Task: estimate the GGA-PBEsol result for CaIrP [P2_13, No. 198].
Answer: min. optical phonon freq. at Γ (imag. as negative) 65.42 1/cm

Q: What does PET-OMAD-S (machine-learned potential) give for Mo2PtC [P-3m1, No. 164]?
A: The min. optical phonon freq. at Γ (imag. as negative) is 91.40 1/cm.

Q: What does MACE-MPA-0 (machine-learned potential) give for Y2IrGa3 [P6_3/mmc, No. 194]?
A: The min. optical phonon freq. at Γ (imag. as negative) is 72.58 1/cm.

Task: estimate the GGA-PBEsol result for LuCoH3 [Cmcm].
Answer: min. optical phonon freq. at Γ (imag. as negative) 96.85 1/cm

Q: What does PET-OMAD-S (machine-learned potential) give for ordered Mg0.5Zn0.5Pd [P4/mmm, No. 123]?
A: The min. optical phonon freq. at Γ (imag. as negative) is 107.0 1/cm.

Task: estimate the GGA-PBEsol result for ZrPdNiSn [F-43m, No. 216].
Answer: min. optical phonon freq. at Γ (imag. as negative) 83.51 1/cm

Task: estimate the GGA-PBEsol result for Ir5InAl4 [P4/mmm].
Answer: min. optical phonon freq. at Γ (imag. as negative) 49.26 1/cm

Q: What does PET-OMat-S+D3(BJ) (machine-learned potential) give for ordered In0.25Ga0.75Se0.875S0.125 [Cm, No. 8]?
A: The min. optical phonon freq. at Γ (imag. as negative) is 41.19 1/cm.